| formula | case | theory | remark | result |
|---|---|---|---|---|
| amorphous GaZnO_x (Ga/Zn = 1/5) | O atom (neighbours Zn at 1.90 Å (which has 4 O), Zn at 1.96 Å (4 O), Zn at 1.97 Å (4 O), Zn at 2.03 Å (4 O)), defect-free, quenched sample 4, 1 eV broadening, energy scale calibrated to ZnO's measured peak | LAK with a full core hole on r2SCAN geometries | such values missed their lab check; a learned potential made the glass | onset of the O K-edge absorption (where the cross-section reaches 0.25 Mb) 531.87 eV; centroid of the O K-edge absorption (over 528 to 548 eV) 538.73 eV; peak energy of the O K-edge absorption (1st of 3 peaks) 534.2 eV; peak energy of the O K-edge absorption (2nd of 3 peaks) 536.3 eV; peak energy of the O K-edge absorption (3rd of 3 peaks) 538.4 eV |
| AlCpI2 adsorbed on Al/Cu-terminated θ-CuAl2(101) | - | rev-vdW-DF2 | this method missed its lab check | adsorption energy (negative if bound) -1.96 eV; formation energy (against Al(s), CH4(g), HI(g) and H2(g)) 1.92 eV |
| reaction SiH3N(CH3)2* → SiH2N(CH3)2* + H* on Si-terminated MnP-type RhSi(011) (axes b < a < c) precovered with 3.8 CH2CHCH2 per nm² | 1.58 nm² cell | optB88-vdW//rev-vdW-DF2 | the same calculation in rev-vdW-DF2 missed its lab check on clean surfaces' barriers; the layer has a lower arrangement that the search missed; the layer rearranges into a higher form than its reference, and a lower one may exist; any barrier to entering the layer is left out | energy of the transition state relative to the gas-phase reactant -0.80 eV |
| P3̅m1 HfS2 with Cl at 1.7×10²¹ cm⁻³ on 5.56% of S sites | bulk layered crystal, periodic array of neutral dopants, at the undoped r2SCAN+rVV10 lattice, no spin-orbit coupling | HSE06 on r2SCAN+rVV10 geometries | not checked against measurements | Fermi level above the conduction band edge (undoped host with as many electrons in jellium) 0.185 eV |